| Compound | Space group | Case | Theory | Remark | Result | experiment |
|---|---|---|---|---|---|---|
| orthorhombic PtSi | Pnma | +3% biaxial strain in the (100) plane, other dimensions held | DFT-r2SCAN | - | lowest ω_opt(Γ) (< 0 if imaginary) -39.34 1/cm | - |
| NiAs-type MgSe | P63/mmc | - | DFT-PBEsol | - | calculated bandgap 2.4 eV | MgSe (zinc blende, F-43m): band gap = 4.05 eV (300 K) |
| CsSbCl6 | R-3 | +1.2% biaxial strain in the (0001) plane | DFT-PBEsol | - | lowest ω_opt(Γ) (< 0 if imaginary) 30.16 1/cm; average high-frequency dielectric constant 3.075; direction-averaged n(0) 1.753 | - |
| MgMn3AuSn | R3m | - | DFT-r2SCAN | not the ground state; doubtful | mean density of states in a window of roughly ±0.4 eV centred on EF 1.048 states/eV per atom; highest zone-center phonon frequency of the computed cell 264.8 1/cm | - |
| MgZn3Se3Te | Pmm2 | - | HISS | - | lowest ω_opt(Γ) (< 0 if imaginary) 53.08 1/cm | - |
| Mn3PtAs | P-4m2 | - | DFT (LDA) | - | net magnetization 0.0 μ_B/atom | - |
| Cs3KGaI5 | P1 | - | DFT-r2SCAN | doubtful | directionally averaged hole effective mass (harmonic mean) 2.407 m_e | - |
| Hf2Si | P63/mmc | - | DFT-PBEsol | doubtful | ωp ∥ c 3.359 eV | - |
| In3Y2SbTe6 | Cm | - | DFT-r2SCAN | doubtful | average high-frequency dielectric constant 12.26; direction-averaged n(0) 3.501 | - |
| Sn2PbSi | R3m | - | PET-OMAD-S (machine-learned potential) | - | ΔHf 0.2 eV/atom | - |
| CsRbK2Au2Sb2 | Pm | -0.5% biaxial strain in the (001) plane | DFT-PBEsol | - | E_strained − E_unstrained 0.076 meV atom⁻¹; mean biaxial stress (tension positive) -0.067 GPa | - |
| V2TiWS8 | Pmm2 | - | DFT-r2SCAN | - | net magnetization 0.1 μ_B/atom | - |